Computed values

oxygen vacancy near the a-HfO2/a-InGa3Zn2O8 interface, 2.5 Å into the amorphous InGa3Zn2O8 from interface 1, total charge +1, reaction: H in the O vacancy → the vacancy + H on a nearby anion by DFT (r2SCAN) (remark: one path at one site in one model; only H's modes are counted; not checked against measurements) -> ΔE_ZPE‡ (forward, H) -0.070 eV, ZPE correction to the forward barrier (D) -0.049 eV, ZPVE correction to the reverse reaction barrier with H -0.190 eV, zero-point contribution to the barrier of the back reaction with deuterium -0.135 eV, ΔE_ZPE (reaction, H) 0.121 eV, difference in zero-point energy between products and reactants, with deuterium 0.085 eV